DFT results

Crystal  Space group  Method  Result
PbRh  P6/mmm  r2SCAN  mean Bader effective charge QB of Rh -0.42 e; mean Bader effective charge QB of Pb 0.42 e
Ba2Cu2PaSe5  C2/m  r²SCAN+rVV10  mean Bader effective charge QB of Ba 1.44 e; mean Bader effective charge QB of Cu 0.33 e; mean Bader effective charge QB of Pa 2.04 e; mean Bader effective charge QB of Se -1.12 e
CaLaCr2O6  Pmn21  r²SCAN+U  mean Bader effective charge QB of Ca 1.61 e; mean Bader effective charge QB of La 2.15 e; mean Bader effective charge QB of Cr 1.97 e; mean Bader effective charge QB of O -1.28 e
Cu3YZn  I4mm  r2SCAN  mean Bader effective charge QB of Y 1.74 e; mean Bader effective charge QB of Cu -0.44 e; mean Bader effective charge QB of Zn -0.41 e
Cu3Ni2  R-3m  r2SCAN  mean Bader effective charge QB of Ni -0.05 e; mean Bader effective charge QB of Cu 0.04 e
perovskite BaS3U  -  r²SCAN+rVV10  mean Bader effective charge QB of Ba 1.52 e; mean Bader effective charge QB of U 2.12 e; mean Bader effective charge QB of S -1.22 e
spinel Mn2O4Zn  -  r²SCAN+U  mean Bader effective charge QB of Zn 1.35 e; mean Bader effective charge QB of Mn 1.81 e; mean Bader effective charge QB of O -1.24 e
YFe4Ni8  I4/mmm  r2SCAN  mean Bader effective charge QB of Y 1.76 e; mean Bader effective charge QB of Fe 0.17 e; mean Bader effective charge QB of Ni -0.30 e
CaHfO8P2  Pnma  r2SCAN  mean Bader effective charge QB of Ca 1.67 e; mean Bader effective charge QB of Hf 2.85 e; mean Bader effective charge QB of P 3.90 e; mean Bader effective charge QB of O -1.54 e
GaPdSc  Pnma  r2SCAN  mean Bader effective charge QB of Sc 1.60 e; mean Bader effective charge QB of Pd -1.38 e; mean Bader effective charge QB of Ga -0.22 e
Pt3Ag5  C2/m  r2SCAN  mean Bader effective charge QB of Pt -0.17 e; mean Bader effective charge QB of Ag 0.10 e
AlCoZr4  I422  r2SCAN  mean Bader effective charge QB of Zr 0.70 e; mean Bader effective charge QB of Co -1.75 e; mean Bader effective charge QB of Al -1.05 e
MgNi2SbO6  R3  r²SCAN+U  mean Bader effective charge QB of Mg 1.77 e; mean Bader effective charge QB of Ni 1.39 e; mean Bader effective charge QB of Sb 3.03 e; mean Bader effective charge QB of O -1.26 e
CuNiRhTi  Pmmm  r2SCAN  mean Bader effective charge QB of Ti 1.49 e; mean Bader effective charge QB of Ni -0.39 e; mean Bader effective charge QB of Rh -0.90 e; mean Bader effective charge QB of Cu -0.20 e
Cu3F12LaLi4  Im-3  r²SCAN+U  mean Bader effective charge QB of Li 0.91 e; mean Bader effective charge QB of La 2.37 e; mean Bader effective charge QB of Cu 1.22 e; mean Bader effective charge QB of F -0.81 e
AlMgNi  Imma  r2SCAN  mean Bader effective charge QB of Mg 1.57 e; mean Bader effective charge QB of Ni -2.14 e; mean Bader effective charge QB of Al 0.57 e